Simulation summary

1. (1 1 0)-oriented β-LiPb surface (Pm3̄m, No. 221), 7.4 Å film: DFT-PBEsol density of states within about 0.2 eV of the Fermi level 0.343 states/eV per atom
2. TaP (P6̄m2, No. 187): DFT-r2SCAN density of states within about 0.2 eV of the Fermi level 0.145 states/eV per atom
3. (1 1 0)-oriented FeCoB surface (Fmmm, No. 69), 7.1 Å film: DFT-PBEsol density of states within about 0.2 eV of the Fermi level 0.767 states/eV per atom, spin polarisation near the Fermi level -33.69 %, largest spin moment on one atom 2.648 μB
4. fluorite-type NiSi₂: DFT-PBE density of states within about 0.2 eV of the Fermi level 0.291 states/eV per atom, mean Fermi velocity 6.640 10⁵ m/s
5. FeB-type HfSi (Pnma), (001) surface, 10.5 Å film: DFT-PBE density of states within about 0.2 eV of the Fermi level 0.622 states/eV per atom
6. (0 1 0)-oriented ordered NbAs₀.₅P₀.₅ surface (Imm2, No. 44), 6.8 Å film: DFT-PBEsol density of states within about 0.2 eV of the Fermi level 0.643 states/eV per atom
7. (112̄0)-oriented MoRu surface (P6̄m2, No. 187), 8.2 Å film: DFT-PBEsol density of states within about 0.2 eV of the Fermi level 0.957 states/eV per atom
8. (1 0 0)-oriented Ti₄CN surface (I4̄m2, No. 119), 8.3 Å film: DFT-PBEsol density of states within about 0.2 eV of the Fermi level 0.564 states/eV per atom
9. LaYTe6 (Amm2): PBE+D3(BJ) (remark: doubtful) density of states within about 0.2 eV of the Fermi level 0.250 states/eV per atom
10. (112̄0)-oriented TiMoC surface (P3m1, No. 156), 7.5 Å film: DFT (LDA) density of states within about 0.2 eV of the Fermi level 0.785 states/eV per atom
11. CoCu3 (Cmcm), (001) surface, 7.0 Å film: DFT-r2SCAN density of states within about 0.2 eV of the Fermi level 0.506 states/eV per atom, spin polarisation near the Fermi level -38.85 %, largest spin moment on one atom 1.966 μB
12. (1 0 0)-oriented TiRuO₄ surface (Cmmm, No. 65), 6.5 Å film: DFT-PBE density of states within about 0.2 eV of the Fermi level 0.419 states/eV per atom, spin polarisation near the Fermi level -41.41 %, largest spin moment on one atom 0.927 μB
13. (0 0 1)-oriented orthorhombic TiNiSi surface (Pnma, No. 62), 7.0 Å film: DFT (LDA) density of states within about 0.2 eV of the Fermi level 1.031 states/eV per atom
14. (0 0 1)-oriented rutile VO₂ surface, 5.7 Å film: DFT-r2SCAN density of states within about 0.2 eV of the Fermi level 0.391 states/eV per atom, spin polarisation near the Fermi level 100 %, largest spin moment on one atom 1.171 μB
15. (1 1 0)-oriented ScGe surface (Cmcm, No. 63), 11.1 Å film: DFT-PBEsol density of states within about 0.2 eV of the Fermi level 0.563 states/eV per atom
16. MoReS₄ (Cm, No. 8), isolated sheet, 1 layer: DFT (LDA) density of states within about 0.2 eV of the Fermi level 0.509 states/eV per atom
17. (0 1 0)-oriented PtAu₃ surface (C2/m, No. 12), 7.1 Å film: DFT-PBEsol density of states within about 0.2 eV of the Fermi level 0.404 states/eV per atom
18. (1 1 0)-oriented CoNiAl₂ surface (P4/mmm, No. 123), 6.0 Å film: DFT-r2SCAN (remark: doubtful) density of states within about 0.2 eV of the Fermi level 0.599 states/eV per atom
19. Si3C2Ge (Imm2): DFT-r2SCAN density of states within about 0.2 eV of the Fermi level 0.124 states/eV per atom
20. (112̄0)-oriented PdNiBiSb surface (P3m1, No. 156), 4.1 Å film: DFT-PBE density of states within about 0.2 eV of the Fermi level 0.572 states/eV per atom
21. (0 1 0)-oriented η-AuSn₄ surface (Ccce, No. 68), 11.8 Å film: optB88-vdW (remark: doubtful) density of states within about 0.2 eV of the Fermi level 0.527 states/eV per atom
22. TiPdSi₂ (P2₁/m, No. 11): WC density of states within about 0.2 eV of the Fermi level 0.357 states/eV per atom
23. (112̄0)-oriented WC-type TaN surface, 8.8 Å film: DFT-PBEsol density of states within about 0.2 eV of the Fermi level 0.506 states/eV per atom
24. CoPdNi, (112̄0)-oriented film, about 8 Å thick, with Pt for the outermost Pd: DFT (LDA) density of states within about 0.2 eV of the Fermi level 1.377 states/eV per atom, spin polarisation near the Fermi level -68.17 %, largest spin moment on one atom 1.931 μB